Q: What does SCAN+rVV10 give for ordered Al0.25In0.5Ga0.25Se0.5S0.5 (Cm)?
A: The mean atomic volume is 24.3 Å³ per atom.

Q: What does BEEF-vdW give for Mg3 Sn1 Zn2 (P4/mmm) (remark: doubtful: it includes the strain energy of another functional's geometry)?
A: The formation enthalpy is -0.06 eV atom⁻¹.

Task: estimate the TM result for a (100) film of VTaC2 (about 13 Å thick, with W for the outermost V).
Answer: workfunction 3.99 eV

Q: What does DFT-PBEsol give for the (10-11) surface of La4Ga2Al (R-3m) (8.8 Å film)?
A: The electronic density of states near the Fermi level (within about 0.2 eV) is 0.778 states/eV per atom.

Task: estimate the DFT-HSE06 result for the V_Ga^{0} defect (site 5 of 6) in Ga8 N7 P1 (Cm) (32-atom cell, from the pure elements) (remark: doubtful: it includes the strain energy of another functional's geometry).
Answer: formation enthalpy 6.86 eV

Q: What does HSEsol give for PoHgSe2 (C2/m)?
A: The calculated minimum direct band gap is 1.091 eV and the orientationally averaged effective hole mass (harmonic average) is 0.494 m_e.

Q: What does DFT-r2SCAN give for the As_V defect in A15 V3Pd (1 in 24)?
A: The electronic density of states near the Fermi level (within about 0.4 eV) is 1.159 states/eV per atom.

Q: What does MS-B86bl give for Cl4 Mg4 Se1 Te1 (C2/m)?
A: The effective mass of electrons is 0.45 m_e.